Compound, Space group, System, measured, Functional, Remark, Result
rhombohedral Co₇Ti₄Ge₃Si₃, R3m, (0001) in-plane biaxial strain of -3%, -, GGA-PBEsol, "doubtful: the average over energy may be far from the value at the Fermi level itself, and can even change the other way", density of states within about 0.4 eV of the Fermi level 0.722 states/eV per atom
trigonal InB₅P₂Sb₄, P3m1, at the lattice parameters of InB₅As₂Sb₄, -, r²SCAN, -, density of states within about 0.4 eV of the Fermi level 0.068 states/eV per atom
monoclinic ordered Hf₀.₅Ti₀.₅O₂, C2/m, -, "Hf0.5Ti0.5O2 (orthorhombic, Pbcn): optical gap 3.42 eV (film, annealed, indirect allowed transition, XPS Hf:Ti 0.38:0.62, optical absorption)", HSE, -, theoretical band gap 4.30 eV
Pb3ZrTi2O9, Pmm2, +0.75% uniaxial strain along [100], -, GGA-PBEsol, doubtful, hole mass (harmonic mean over directions) 0.504 m_e
Sr3ZrSn2O9, Cmmm, +2% biaxial strain in the (010) plane, -, SCAN, -, mean electron mass 0.32 electron masses
Tm6Ni2Sn, Immm, -, -, GGA-PBE, -, energy of formation -0.43 eV per atom
wurtzite BN, -, (0001) in-plane biaxial strain of -1.5%, -, GFN1-xTB (tight binding), -, "energy relative to the unstrained cell 9.149 meV/atom; mean in-plane stress, positive in tension -17.07 GPa"
Ba4ICl7, Pm, -, -, LDA, -, volume 28.2 Å³ per atom